Simulation summary

Crystal & Case & Functional & Remark & ¹⁷O NMR quadrupolar coupling parameter C_Q [MHz] \\
\hline
amorphous InGaZnO$_{4}$ (a-InGaZnO$_{4}$) & O atom (bonded to 2 In, 1 Ga and 1 Zn; 3.04 Å from the defect) at an O vacancy holding one H (charge -1; as H on metal; the missing O was bonded to 1 In and 3 Ga; nearest metals Ga at 2.0 Å, Ga at 2.2 Å, Ga at 2.5 Å, In at 2.5 Å and In at 2.9 Å) & LAK on r2SCAN geometries & such values missed their lab check; a learned potential made the glass; metals trap two of the electrons, and in HSE06 such forms are almost never as stable as charge +1 & 3.45 \\